[r2SCAN+rVV10] Zn₂IBr₃ (Pmm2): volume = 29.9 Å³/atom
[DFT (r2SCAN)] Na₂Nb₂MoS₆ (R32): volume = 19.1 Å³/atom
[r2SCAN+U] NaTlPuCl₆ (P3̄1c): volume = 32.5 Å³/atom
[DFT (r2SCAN)] Sc₂Mg₂Pd₃ (R3̄m): volume = 18.7 Å³/atom
[r2SCAN+rVV10] AuIn₅Se₈ (F4̄3m): volume = 26.0 Å³/atom
[DFT (r2SCAN)] K₃PbRh₃O₈ (R3̄m): volume = 13.9 Å³/atom
[r2SCAN+rVV10] C₁₂H₁₉NO₄ (P2₁): volume = 8.2 Å³/atom
[DFT (r2SCAN)] BaCuTiSe₃ (Cmcm): volume = 23.3 Å³/atom